First-principles data

amorphous In-Ga-Zn-O (In:Ga:Zn = 1:2:1), Ga atom (neighbours O at 1.84, 1.86, 1.94, 2.11 and 2.17 Å; nearest metal Ga at 2.87 Å; 3.05 Å from the defect) at an O vacancy (charge +2; the missing O was bonded to 1 In and 2 Ga; nearest metals In at 2.4 Å, Ga at 2.4 Å, Zn at 2.7 Å, Zn at 2.8 Å and Zn at 3.0 Å) | r2SCAN ΔSCF (remark: not checked against measurements; a learned potential made the glass; without the cell's charged background, about 0.2 eV higher per unit of positive charge) | Ga 2p core-level binding energy shift relative to the Ga average in the defect-free film 0.07 eV